Simulation summary

| formula | symmetry | case | functional | result |
|---|---|---|---|---|
| EuH₂Rh | P4/mmm, #123 | - | r2SCAN | magnetization M 1.7 μB per atom |
| As₂ClMn₂Rb₃ | Cmcm, #63 | - | r2SCAN+rVV10 | formation energy per atom -1.0 eV per atom |
| KSr2Cl5 | I4/mcm | - | HSE06 | theoretical smallest direct gap 6.71 eV |
| Cu₃NaS₂ | P4̄2m, #111 | compare: mixture | PBEsol | V_0 (PBEsol) 20.54 Å^3/atom; E_form at the PBEsol level -0.366 eV per atom |
| AgKS | P6₃/mmc, #194 | compare: structure | PBEsol | V_0 (PBEsol) 24.18 Å^3/atom; E_form at the PBEsol level -0.666 eV per atom |
| Mn3RhAl4 | P4/mmm | - | r2SCAN | mean atomic volume 14 Å^3/atom |
| Cs2TcI5 | P4/mmm | - | r2SCAN+rVV10 | mean atomic volume 47 Å^3/atom |
| F₇FeLi₄ | F4̄3m, #216 | - | r2SCAN+U | formation energy per atom -3.0 eV per atom |
| BaF₄Sr | P4/mmm, #123 | - | r2SCAN | theoretical smallest direct gap 7.34 eV |
| Ti2Cu3 | I4/mmm | - | r2SCAN | magnetization M 0.0 μB per atom |
| cadmium indium selenide | I4̄2m, #121 | - | HSEsol | mean atomic volume 28 Å^3/atom |
| IrRhTi | Pnma, #62 | - | r2SCAN | density 13.20 g/cc; E_hull (compound itself excluded from the hull) 55 meV atom⁻¹; cohesive energy per atom 6.52 eV per atom; DOS at the Fermi level 0.65 per eV per atom |